Computed values

Compound & Space group & measured & Theory & Result \\
\hline
Mg2CdO3 & Immm & - & r2SCAN meta-GGA & mass density 5.399 g/cm^3; mean NN distance 2.110 angstrom; a-axis lattice constant 3.080 angstrom; unit-cell edge length b 4.450 angstrom; c-axis length 9.381 angstrom; average Mg-site bond length (6 nearest neighbors) 2.165 angstrom \\
Ag2Sc3Zn3 & #189 & - & r2SCAN meta-GGA & mass density 5.988 g/cm^3; mean NN distance 2.749 angstrom; average Ag-site bond length (9 nearest neighbors) 2.795 angstrom \\
Ge2Re3Sn & #191 & - & r2SCAN meta-GGA & mass density 12.58 g/cm^3; mean NN distance 2.640 angstrom; a-axis lattice constant 5.478 angstrom; c-axis length 4.177 angstrom; average Re-site bond length (10 nearest neighbors) 2.691 angstrom \\
NbPt3Ru6Ta2 & #12 & - & r2SCAN meta-GGA & mass density 15.44 g/cm^3; mean NN distance 2.742 angstrom; a-axis lattice constant 9.472 angstrom; unit-cell edge length b 5.542 angstrom; c-axis length 6.746 angstrom; angle β between the conventional lattice vectors a and c 91.03 degrees \\
SrPtP & P63/mmc & - & r2SCAN meta-GGA & mass density 7.895 g/cm^3; mean NN distance 2.669 angstrom; a-axis lattice constant 4.094 angstrom; c-axis length 9.092 angstrom; average Pt-site bond length (3 nearest neighbors) 2.364 angstrom \\
LaAgPdIn & R3m & - & r2SCAN meta-GGA & mass density 8.265 g/cm^3; mean NN distance 2.842 angstrom; a-axis lattice constant 4.782 angstrom; c-axis length 14.24 angstrom; average Ag-site bond length (10 nearest neighbors) 3.075 angstrom \\
CdLiSb & #186 & - & r2SCAN meta-GGA & mass density 5.440 g/cm^3; mean NN distance 2.878 angstrom; a-axis lattice constant 4.681 angstrom; c-axis length 7.757 angstrom; average Cd-site bond length (7 nearest neighbors) 3.058 angstrom \\
Mn6Al2GaSi3 & Immm & - & DFT (PBEsol) & mass density 6.268 g/cm^3; mean NN distance 2.513 angstrom; a-axis lattice constant 3.728 angstrom; unit-cell edge length b 6.808 angstrom; c-axis length 11.22 angstrom; mean separation ⟨d⟩ between aluminum and its 12 closest neighbors 2.563 angstrom \\
AlGa4Sb6Tl & #156 & - & r2SCAN meta-GGA & mass density 5.670 g/cm^3; mean NN distance 2.675 angstrom; a-axis lattice constant 4.402 angstrom; c-axis length 21.65 angstrom; average Tl-site bond length (4 nearest neighbors) 2.816 angstrom \\
Au4LaPd & #216 & - & r2SCAN meta-GGA & mass density 14.31 g/cm^3; mean NN distance 2.914 angstrom; a-axis lattice constant 7.828 angstrom; average Au-site bond length (6 nearest neighbors) 2.767 angstrom \\
Ir5Mn & #65 & - & r2SCAN meta-GGA & mass density 20.04 g/cm^3; mean NN distance 2.705 angstrom; a-axis lattice constant 3.827 angstrom; unit-cell edge length b 11.51 angstrom; c-axis length 3.825 angstrom; average Mn-site bond length (12 nearest neighbors) 2.708 angstrom \\
ordered In0.8Al0.2As & #119 & - & r2SCAN meta-GGA & mass density 5.244 g/cm^3; mean NN distance 2.592 angstrom; a-axis lattice constant 4.257 angstrom; c-axis length 30.09 angstrom; average As-site bond length (4 nearest neighbors) 2.608 angstrom \\
Rh2NiGe & P4/mmm & - & r2SCAN meta-GGA & mass density 10.81 g/cm^3; mean NN distance 2.585 angstrom; a-axis lattice constant 3.915 angstrom; c-axis length 3.377 angstrom; average Ni-site bond length (8 nearest neighbors) 2.585 angstrom \\
OTi3 & #167 & - & r2SCAN meta-GGA & mass density 4.877 g/cm^3; mean NN distance 2.065 angstrom; a-axis lattice constant 5.132 angstrom; c-axis length 14.29 angstrom; mean separation ⟨d⟩ between titanium and its 2 closest neighbors 2.065 angstrom \\
Ag2BaGa2 & #139 & - & r2SCAN meta-GGA & mass density 6.977 g/cm^3; mean NN distance 2.800 angstrom; a-axis lattice constant 4.861 angstrom; c-axis length 9.921 angstrom; average Ga-site bond length (5 nearest neighbors) 2.680 angstrom \\
Al2GaInN4 & #38 & - & HSE06 hybrid DFT & mass density 5.175 g/cm^3; mean NN distance 1.927 angstrom; a-axis lattice constant 3.216 angstrom; unit-cell edge length b 6.450 angstrom; c-axis length 9.112 angstrom; average Al-site bond length (4 nearest neighbors) 1.910 angstrom \\
IrSbTe & #198 & density = 11.2 g/cm³ (pyrite type, 298 K, ordered, X-ray density), a = 6.397 Å (pyrite type, 298 K, ordered) & r2SCAN meta-GGA & mass density 10.94 g/cm^3; mean NN distance 2.667 angstrom; a-axis lattice constant 6.447 angstrom; average Te-site bond length (4 nearest neighbors) 2.717 angstrom \\
Mo2Ta3V & #123 & - & r2SCAN meta-GGA & mass density 13.30 g/cm^3; mean NN distance 2.764 angstrom; a-axis lattice constant 3.201 angstrom; c-axis length 9.574 angstrom; average V-site bond length (8 nearest neighbors) 2.762 angstrom \\
Al3As2InSb2 & #160 & - & r2SCAN meta-GGA & mass density 4.450 g/cm^3; mean NN distance 2.539 angstrom; a-axis lattice constant 4.268 angstrom; c-axis length 41.80 angstrom; average Al-site bond length (4 nearest neighbors) 2.593 angstrom \\
F6GeLi2 & #162 & - & r2SCAN meta-GGA & mass density 3.845 g/cm^3; mean NN distance 1.853 angstrom; a-axis lattice constant 4.796 angstrom; c-axis length 4.348 angstrom; average Ge-site bond length (6 nearest neighbors) 1.808 angstrom \\
ZrPbO4 & Cmmm & - & r2SCAN meta-GGA & mass density 7.419 g/cm^3; mean NN distance 2.118 angstrom; a-axis lattice constant 6.981 angstrom; unit-cell edge length b 7.022 angstrom; c-axis length 3.309 angstrom; average Pb-site bond length (6 nearest neighbors) 2.175 angstrom \\
AuCuPt2 & #123 & - & r2SCAN meta-GGA & mass density 18.02 g/cm^3; mean NN distance 2.750 angstrom; a-axis lattice constant 3.889 angstrom; c-axis length 3.963 angstrom; average Pt-site bond length (12 nearest neighbors) 2.768 angstrom \\
ZrTiGe2O8 & I-4 & - & r2SCAN meta-GGA & mass density 5.722 g/cm^3; mean NN distance 1.821 angstrom; a-axis lattice constant 4.783 angstrom; c-axis length 10.46 angstrom; mean separation ⟨d⟩ between zirconium and its 8 closest neighbors 2.194 angstrom; mean separation ⟨d⟩ between titanium and its 8 closest neighbors 2.123 angstrom \\
N3TiVW & #174 & - & r2SCAN meta-GGA & mass density 9.566 g/cm^3; mean NN distance 2.119 angstrom; a-axis lattice constant 4.874 angstrom; c-axis length 2.740 angstrom; average V-site bond length (6 nearest neighbors) 2.112 angstrom \\